Simulation summary

Calculations on ZrAgSi2O7 (C2) with r²SCAN shifted to the HSE06 gap yield a refractive index n (λ → ∞) of 2.02, a high-frequency dielectric constant ε_∞ of 4.09, a n(589 nm) of 2.65, an optical anisotropy Δn in the long-wavelength limit of 0.306, an optical anisotropy Δn (589 nm) of 0.806 and an optical absorption edge at 1 μm⁻¹ (direct transitions only) of 2.18 eV. Calculations on C12H12CuN12 (C2/c) with r²SCAN+rVV10 yield a per-atom electron population of the occupied H(1s) states of 0.7 and a VBM-referenced center of mass of the occupied H 1s partial DOS of -6.65 eV. Calculations on KHfH2Cl8 (P-1) with r²SCAN+rVV10 yield an E_hull of 86 meV/atom, a cohesion energy of 3.36 eV per atom, a ρ of 2.62 g/cm³ and a formation energy with SOC of -1.465 eV per atom. With r2SCAN meta-GGA, we obtain for ZnAgScLa (F-43m) a G of 19.7 GPa, an elastic modulus of 53.7 GPa, a Poisson coefficient of 0.36, a ρ of 6.30 g/cm³, a bulk modulus B of 64.5 GPa and a universal anisotropy index A^U of 0.06. With r²SCAN + spin-orbit coupling, we obtain for TaO2Cl (Cmcm) a valence-band spin splitting of 0.00 meV, a linear-in-k valence-band spin-splitting parameter of 0.00 eV Å, a conduction-band spin splitting of 0.00 meV and a spin-splitting parameter α of the conduction band of 0.00 eV Å. Calculations on type-IV clathrate Si (P6/mmm) with r2SCAN meta-GGA yield a hole effective mass m_h* in the (001) plane of 0.31 mₑ and a hole mass parallel to the c-axis of 4.2 mₑ. Experimentally, Si (Fd-3m) has a hole mass of 0.49 m_e (300 K) and a hole mass of 0.5 m_e (density-of-states). With r2SCAN meta-GGA, we obtain for In3Pt4CaSr2 (P-4m2) a NN Pt–In separation of 2.66 Å, a NN Ca–Pt separation of 2.83 Å and a NN Sr–Pt separation of 3.44 Å. Calculations on Sn2AuMg8 (Immm) with r2SCAN meta-GGA yield an intensity reflection coefficient at 450 nm of 75 %, an intensity reflection coefficient at 550 nm of 74 %, an intensity reflection coefficient at 633 nm of 72 % and an intensity reflection coefficient at 650 nm of 71 %.